Simulation summary

Nd3PS2 (Immm, orthorhombic) by Meep, on r2SCAN -> extinction ratio of the wire-grid polarizer at 365 nm 10.8 dB, optical transmittance of the wire grid at a wavelength of 365 nm 75 %
zincblende GaBi (F-43m, cubic) by Meep, on r2SCAN+rVV10 -> extinction ratio of the wire-grid polarizer at 365 nm 49.9 dB, optical transmittance of the wire grid at a wavelength of 365 nm 59 %